Simulation summary

isolated neutral Ti–Bi atom pair, lowest-lying state found, measured from the free-atom dissociation limit
functional: scalar-relativistic CCSD(T)
remark: not checked against measurements; lacks spin-orbit coupling, which matters here
E_int at R = 2 Å: 2.005 eV
E_int at R = 2.2 Å: 0.075 eV
E_int at R = 2.4 Å: -0.909 eV

InGaZnO₄ (amorphous, low density, 5.24 g/cm³), O atom (neighbours Zn at 1.82 Å (which has 3 O), Ga at 1.88 Å (4 O), Zn at 1.90 Å (4 O); 2.99 Å from the defect) at an O vacancy (charge 0; the missing O was bonded to 2 Ga and 1 Zn; nearest metals Ga at 1.6 Å, Ga at 1.7 Å, Zn at 2.6 Å, Ga at 3.3 Å and Zn at 3.5 Å)
functional: HSE06 ΔSCF on r2SCAN geometries
remark: not checked against measurements; a learned potential made the glass
ΔBE(O 1s) relative to the O mean in the defect-free film: 0.51 eV

W–H bond in gas-phase WH
functional: PBE0-D3(BJ)//ωB97X-D3(BJ)
remark: not checked against measurements; a ground state's spin is unsure
bond dissociation energy D_0: 2.75 eV

gas-phase dissociative ionization e⁻ + SnCl2(SMe2) → SnCl2⁺ + Me2S + 2 e⁻
functional: ωB97M-V//ωB97X-D3(BJ)
remark: not checked against measurements
0 K thermochemical threshold energy: 10.79 eV

monoclinic ZrO₂ (P2₁/c), F_{O}–Hᵢ center, charge +1, spin 1/2, on the O site with 3 Zr at a mean 2.09 Å, about C1 symmetry, nucleus: Zr with 7 O at 2.07 to 2.31 Å, 3.31 Å from the atom with the most spin
functional: HSE06
remark: this charge is never the stable one
Voronoi spin population of the atom: 0.053 electrons
PAW-sphere s spin population of the atom: 0.003 electrons
d-orbital spin population in the atom's PAW sphere: 0.035 electrons

PtAl₂ (Fm-3m), cleavage on the (110) plane, C1 (fluorite) crystal structure
functional: r²SCAN
remark: this method missed its lab check; leaves out plastic flow and lattice trapping
Griffith fracture toughness K_Ic (min. over crack front orientations): 0.63 MPa m^0.5
maximum Griffith mode-I fracture toughness over crack-front directions: 0.65 MPa m^0.5

amorphous oxide of In and Zn in the atomic ratio 1:1, O atom (neighbours In at 2.10 Å (which has 6 O), In at 2.18 Å (5 O), In at 2.20 Å (6 O), In at 2.22 Å (6 O)), no defects, quench #1
functional: r2SCAN ΔSCF
remark: not checked against measurements; a learned potential made the glass
ΔBE(O 1s) relative to the O mean in the defect-free film: -0.07 eV

gaseous SnF2Cl2, name: dichlorodifluorotin
functional: ωB97M-V//ωB97X-D3(BJ)
Cl 3p component of the MO emptied upon vertical ionization: 99 %
root-mean-square orbital radius r_rms of the electron removed by vertical ionization: 2.2 angstrom

α-As2Te3 (C2/m), S on Te's site, on the 4i site with 3 As neighbours at a mean 2.82 Å
functional: r2SCAN+rVV10
remark: this charge state isn't settled
QTAIM charge of the S atom with the defect in the 0 charge state: -0.63 e
QTAIM charge of the S atom with the defect in the -2 charge state: -0.69 e

GeCl₂(OH)–OGeH₃ + H2O (aqueous Ge–O cleavage, GeO₂ cluster model), +3 explicit H2O, pure H2O, associative
functional: ωB97M-V/SMD//B3LYP-D4
remark: this method missed its lab check; in ωB97M-V/SMD it lies below a neighboring minimum, so is no barrier from that side
G(TS3, H transfer) − G(isolated reactants) at 25 °C: 23.5 kJ/mol

wurtzite AlN alloyed with Y at 33.3% of the cation sites, (0001)-oriented film at -3% biaxial strain, single Al₃₂Y₁₆N₄₈ special quasirandom structure
functional: r²SCAN
remark: the same calculation in r2SCAN+rVV10 missed its lab check
k_t^2: 5.1 %

adsorbed CH₃CH₂CH₃ on the Ru/Si-terminated (110) surface of CsCl-type RuSi
functional: RPBE//rev-vdW-DF2
remark: the same calculation in rev-vdW-DF2 missed its lab check
adsorption energy E_ads (negative = bound): 0.21 eV
formation energy w.r.t. CH₄(g) + H₂(g): 1.81 eV

a-Si₃N₄ surface bearing 4.3 NH₂ groups and 4.3 NH groups per nm², reaction [C2H3O2]* + Ru(chd)(CO)3 → [C2H3O2]Ru(chd)(CO)2* + CO (Ru(chd)(CO)3 = tricarbonyl(1,3-cyclohexadiene)ruthenium) at a full inhibitor layer of acetic acid (bound by AcOH + NH2* → C2H3O2* + NH3; 4.3 per nm²), less one molecule per cell,, cell footprint 1.16 nm², gas pressure set to 10 Pa
functional: transition-state theory on r2SCAN+rVV10
remark: not checked against measurements; from a constrained structure, not a true saddle; its edge-sharing tetrahedra may be unusually reactive; one patch of a glass that a learned potential made; the slab has a lower form; with estimated vibrations
log10(ν / s⁻¹) of the reaction out of the adsorbed state at 250 °C: 13.8
log10 k_fwd (k_fwd in s⁻¹, adsorbed reactant) at 250 °C: -4.6

O-vacancy defect in an a-Ga-Zn-O film composition of Ga:Zn = 1:5 (atomic), site-averaged, O coordinated to 4 Zn
functional: r²SCAN
remark: a learned potential made the glass; not checked against measurements
E − ⟨E⟩ over O sites at q = +2: -0.13 eV

N on O's site in amorphous In-Ga oxide (In:Ga = 2:1), at an O site originally bonded to In at 2.12 Å, In at 2.15 Å, In at 2.24 Å, In at 2.26 Å
functional: HSE06 (relaxed in HSE06)
remark: a learned potential made the glass; not checked against measurements, and a related check on crystals missed; one site in one model
donor ionization energy (+/0): 0.15 eV
(0/-) acceptor level below the conduction band: 0.62 eV
(+/-) transition level above the valence band: 2.06 eV
(+/0) donor level above the valence band: 2.30 eV
acceptor ionization energy (0/-): 1.83 eV

Ru(cyclo[CCHCHCHCH])(ads) on ruthenium (0001)
functional: rev-vdW-DF2
remark: this method missed its lab check
formation energy (reference species: Ru(s), CH₄(g), H₂(g)): 5.39 eV

clean α-Al₂O₃(0001) surface, surface Al atom (bonded to 3 O, and to O of the adsorbate; 0.3 Å above the adsorbate-free surface's top heavy atom) beside intact adsorbed EtOH, adsorption density 0.73 nm⁻²
functional: r2SCAN ΔSCF on r2SCAN+rVV10 geometries
Al 2p3/2 CLS relative to the substrate component: -0.09 eV
initial-state contribution to the substrate-referenced aluminum 2p3/2 binding-energy shift: -0.53 eV
relaxation contribution to the Al 2p3/2 chemical shift with respect to the substrate peak: 0.44 eV

gas-phase dissociation Ti(C5Me5)(OMe)3⁻ → Ti(OMe)3 + C5Me5⁻
functional: ωB97M-V//ωB97X-D3(BJ)
remark: not checked against measurements
reaction energy for dissociation at 0 K: 2.16 eV

YRh2Si2 (I4/mmm), (111) top surface, current along [1-10], single crystal with fully diffuse surfaces
functional: r2SCAN + a Boltzmann size-effect model
remark: not checked against measurements; its bulk resistivity comes from a calculation that missed its lab check
thin-film resistivity at 295 K and 5 nm thickness: 43.7 micro-ohm cm
thin-film resistivity at 295 K and 10 nm thickness: 34.6 micro-ohm cm
thin-film resistivity at 295 K and 20 nm thickness: 29.8 micro-ohm cm

the reaction CH3CO* + O* → CH2CO* + OH* on Mo(110)
functional: RPBE//rev-vdW-DF2
remark: not checked against measurements
ΔE of reaction with adsorbates at infinite separation: 0.99 eV

C11b MoSi₂ with Sb substituted on Si sites at the (114)[1-10] symmetric tilt grain boundary, solute coverage of one atom per 0.81 nm²
functional: RPBE
remark: not checked against measurements; the fracture surfaces are metastable
Rice-Wang change in work of separation per solute atom, solute at its most stable site on either fracture surface (negative if embrittling): -2.01 eV

aqueous [Hf(HO2)(OH)3(H2O)2], distorted pentagonal bipyramidal, singlet, ligand bound by 1 O and 1 OH, protonated at coordinated O; ligand, in any protonation state: peroxide
functional: ωB97M-V/SMD//B3LYP-D4 with no outer waters
Hf–O(ligand) Wiberg bond index: 0.57
Wiberg bond order from Hf to the ligand's OH: 0.28
smallest Hf–O(hydroxide) Wiberg bond index (WBI): 0.70
largest Hf–hydroxide Wiberg bond order: 0.78
min. Hf–O(aqua) Wiberg bond order (WBO): 0.28
largest Hf–water Wiberg bond order: 0.30

gas-phase reaction e + CrBr → Br⁺ + Cr + 2e
functional: r2SCAN-D4//ωB97X-D3(BJ)
remark: not checked against measurements; includes a large, rough spin-orbit shift
0 K thermochemical threshold energy: 15.09 eV

Al adatom on a free-standing 1T-ZrS₂ monolayer containing a single top-layer S vacancy, adsorbed state for incidence from below
functional: r2SCAN+rVV10
remark: this method missed its lab check
out-of-plane position relative to the sheet center plane: -3.01 angstrom

bcc Mo(110) / Al4-terminated Pnma Al3Ni(011) junction, bottom-to-top order, 8:1 surface-cell match, maximum strain 2.2%, 12° twist between close-packed rows of successive crystals
functional: r²SCAN
remark: an idealized interface
d_⊥ between lower Mo and upper Al₃Ni: 2.16 angstrom
shortest Mo-Al distance between the lower Mo and the upper Al₃Ni: 2.55 angstrom
shortest Mo-Ni distance between the lower Mo and the upper Al₃Ni: 2.66 angstrom

hydrogenated amorphous silicon carbonitride (SiCN:H) with 39% H (modelled as Si36N22C28H54), reaction Si-H + HCl → Si-Cl + H2 of one molecule with one Si-H bond, at one 1.5 Å bond picked as typical, with the attacked Si bonded to 1 H, 1 N and 2 C, and the leaving H to 1 Si
functional: PBE0-D3(BJ) on r2SCAN+rVV10 geometries
remark: the glass is a bond-switching model
calculated band gap at Γ of the host cell before the molecule is added: 5.49 eV
calculated band gap E_g of the simulation cell (Γ point, pre-reactive complex): 5.56 eV
calculated zone-center band gap of the transition-state supercell: 5.23 eV
calculated supercell band gap at Γ in the product state: 5.53 eV

2×1-reconstructed Si(001), otherwise H-terminated, reaction AsCl3(g) → AsCl2* + Cl* (dissociative adsorption) at the two atoms of one dimer (bare Si and bare Si), periodic surface cell, 2.36 nm²
functional: HSE06-D3(BJ)//r2SCAN+rVV10 with a ωB97M-V cluster correction
remark: not checked against measurements
E_ads of the unreacted molecule (negative = bound): -0.49 eV
reaction energy from separated reactants to product: -3.25 eV

adsorbed SiH₃Cl on clean anatase-TiO₂(101), non-dissociative adsorption, θ = 0.86 nm⁻²
functional: HSE06-D3//r2SCAN+rVV10
remark: not checked against measurements; at best metastable, as a reacted form is lower in r2SCAN+rVV10
adsorption energy (negative if bound): -0.65 eV

gas-phase reaction MnCp(CO)2(PH3) → MnCp(CO)(PH3) + CO
functional: a collision-limit estimate on PBE0-D3(BJ)
remark: not checked against measurements
upper-limit estimate of log10(k_∞ / s⁻¹) at T = 200 °C: -2.0
upper-limit estimate of log10(k_∞ / s⁻¹) at T = 300 °C: 1.6
upper-limit estimate of log10(k_∞ / s⁻¹) at T = 400 °C: 4.2

am-SiO₂ with a surface concentration of 4.1 Si-CH₃ moieties per nm², intact adsorbed HfCl4, adsorption density 0.69 nm⁻²
functional: r2SCAN on r2SCAN+rVV10 geometries
remark: one small patch, and a learned potential made the glass; at best metastable, as a reacted form is lower
adsorbate-induced VL shift vs. the surface before adsorption: 1.11 eV

Rh(111) with adsorbed CHC(CF₃)O
functional: rev-vdW-DF2
net charge of the adsorbed species by Bader analysis: -0.66 e
ΔΦ_ads at an area of 1.01 nm² per adsorbate: 0.30 eV
harmonic ν_max of the adsorbate: 2847 cm⁻¹

H-covered Ge(001)-2×1, with one Sb atom as the first atom's partner in its dimer, reaction H* + H* → H2(g) (recombinative desorption) at neighbouring atoms of two dimers in one row (Ge-H and Ge-H), no H on Sb, 2.56 nm² cell
functional: r2SCAN+rVV10
remark: this method missed its lab check on barriers
energy barrier: 1.66 eV
reverse activation energy from the adsorbed products: 0.14 eV